DFT results

At the DFT (PBEsol) level, Li2Cd2NP in R3m shows a density of 5.100 g/cm³, a mean distance to the nearest neighbour of 2.328 Å, a lattice constant a of 4.060 Å, a lattice constant c of 19.41 Å and a mean distance from the Cd site to its first shell of neighbours of 2.599 Å. As measured, Pd2Si (P-62m) has a density of 9.6 g/cm³. At the DFT (PBE) level, Pd2Si in I4/mmm shows a density of 8.469 g/cm³, a mean distance to the nearest neighbour of 2.486 Å, a lattice constant a of 3.987 Å, a lattice constant c of 5.945 Å and a mean distance from the Pd site to its 10 nearest neighbours of 2.717 Å.